Calculated properties

When zinc bromide (R-3m) is calculated with r²SCAN+D4, the magnetic moment per atom is 0.00 μ_B/atom. When Ca2AlVO6 (P21/c) is calculated with r²SCANh, the atomic volume is 10.2 Å3/atom. When AlNb3Zr2 (R-3m) is calculated with DFT (PBEsol), the magnetic moment per atom is 0.00 μ_B/atom. When SnRuLa (P4/nmm) is calculated with DFT (PBEsol), the ρ_calc is 8.15 g/cm³ and the Fermi-level density of states is 1.14 per eV per atom.